{"compound": "orthorhombic Pd2 Re1", "space_group": "Cmcm, No. 63", "system": "at the lattice parameters of ReNi2", "method": "DFT (PBEsol)", "calculated bandgap energy [eV]": 0.00}
{"compound": "tetragonal Al3 Ga2 Ta1", "space_group": "P-4m2, No. 115", "system": "at the lattice parameters of HfGa2Al3", "method": "HSE06 hybrid DFT", "calculated bandgap energy [eV]": 0.00}
{"compound": "monoclinic Hg1 S1", "space_group": "C2, No. 5", "method": "HSE06+D3(BJ)", "calculated bandgap energy [eV]": 2.34, "expt.": "Hg1 S1 (α (cinnabar, hexagonal), P3121): band gap 2.0 eV"}
{"compound": "cubic Mo1 Ta2 Ti1", "space_group": "F-43m, No. 216", "method": "HSE06 hybrid DFT", "calculated bandgap energy [eV]": 0.00}
{"compound": "CrHfWN3", "space_group": "P3m1", "method": "optB88-vdW", "calculated bandgap energy [eV]": 0.00}
{"compound": "tetragonal ordered Hf0.25Ti0.75Zn", "space_group": "I4/mmm, No. 139", "method": "vdW-DF-cx", "calculated bandgap energy [eV]": 0.00}
{"compound": "orthorhombic La1 Mo2 N6 Y1", "space_group": "Amm2, No. 38", "system": "(010) in-plane biaxial strain of -0.75%", "method": "r2SCAN meta-GGA", "calculated bandgap energy [eV]": 1.03}
{"compound": "monoclinic P2 V1", "space_group": "C2/m, No. 12", "system": "+1.6% uniaxial deformation along [001], cell otherwise fixed", "method": "DFT (PBEsol)", "calculated bandgap energy [eV]": 0.00}